Simulation summary

CH₃OH on the (321) surface of molybdenum precovered with 2.7 CH₂CHCH₂ species per nm², supercell area of 1.11 nm²
functional: optB88-vdW//rev-vdW-DF2
remark: the same calculation in rev-vdW-DF2 missed its lab check on clean surfaces
adsorption energy (negative values indicate binding): -0.77 eV
adsorption energy penalty vs. the clean surface (positive = weaker binding): 0.27 eV

PH₃ adsorption complex on clean Ru(101̄0), intact molecule, surface coverage 1.09 nm^-2
functional: vdW-DF2
remark: the same calculation in r2SCAN+rVV10 missed its lab check; at best metastable, as a reacted form is lower in r2SCAN+rVV10
E_ads (negative for stable adsorption): -1.24 eV